DFT results

wurtzite AlN in P63mc, Pb on Al's site, charge -1 | PBEsol (partly with r2SCAN force constants) + T-matrix (remark: not checked against measurements; the defect's scattering is probably a little low; a charged defect's resonance can depend on the cell's size) | first (lowest) phonon-scattering resonance frequency, from phase shifts, whether sharp or broad 2.1 THz
monoclinic Ga₂O₃, gallium vacancies, octahedral Ga site, charge -3 | r2SCAN + T-matrix (remark: not checked against measurements; the defect's scattering is probably a little low; a charged defect's resonance can depend on the cell's size; a lower structure may have been missed; this charge state may not be the stable one) | first (lowest) phonon-scattering resonance frequency, from phase shifts, whether sharp or broad 3.1 THz